Simulation summary

Cd4Mg2S3Se3 (space group P3m1) (at 4.5 GPa) was studied in PBEsol, where its lowest zone-centre optic mode frequency (negative when imaginary) equals 19.13 1/cm.
Within r2SCAN, Sn2ClF5 (space group I4mm) (on the lattice of Pb2ClF5) (remark: without LO-TO splitting) is found to have a highest optical phonon frequency at Γ of 531 1/cm.